Calculated properties

Within DFT (PBEsol), KLiTaNbO6 [F-43m] is found to have a mass density of 5.565 g/cm^3, an average nearest-neighbour interatomic distance of 2.142 Å, a cell parameter a of 7.918 Å, an avg. distance from K to its 12 NNs of 2.799 Å and an avg. distance from Li to its 12 NNs of 2.799 Å.

V3MoCo4Si4 [P-43m] was studied in DFT (PBE), where its mass density equals 6.122 g/cm^3, its average nearest-neighbour interatomic distance equals 2.355 Å, its cell parameter a equals 5.450 Å, its avg. distance from V to its 4 NNs equals 2.356 Å and its avg. distance from Mo to its 4 NNs equals 2.373 Å.

Al4P3As [Amm2] was studied in DFT (PBEsol), where its mass density equals 2.711 g/cm^3, its average nearest-neighbour interatomic distance equals 2.382 Å, its cell parameter a equals 3.911 Å, its unit-cell edge length b equals 7.818 Å, its unit-cell parameter c equals 11.05 Å and its avg. distance from Al to its 4 NNs equals 2.394 Å.

Sb4Se3Te3 [Cm] was studied in DFT (PBEsol), where its mass density equals 6.456 g/cm^3, its average nearest-neighbour interatomic distance equals 2.801 Å, its cell parameter a equals 18.35 Å, its unit-cell edge length b equals 4.169 Å, its unit-cell parameter c equals 7.526 Å and its β (conventional cell) equals 98.51 degrees.